Calculated properties

## CdZn3SO3 (Pm), Ag substituting for Cd, under +1.5% of biaxial strain in the (001) plane (on the ordered crystal's own axes), 1 in 4
DFT (PBEsol) results
lattice constant a: 5.555 Å
lattice constant b: 3.516 Å
lattice constant c: 6.127 Å
mean distance from the doped site to its 4 nearest neighbours: 2.330 Å
change in volume per atom: 0.002 %